DFT results

[HSE] CdHgS2 [R3m]: computed E_gap = 1.03 eV
[HSE03] CaH4ZnO4, sheet: ionization energy = 5.47 eV
[Stillinger-Weber (force field)] ordered HgS0.5Se0.5 [Pmc21, no. 26]: cell volume per atom = 26.6 Å³ per atom
[GFN1-xTB (tight binding)] GeSi13 [R3m, no. 160], -1% isotropic strain within the (0001) plane: hole eff. mass (directional harmonic avg.) = 0.299 m0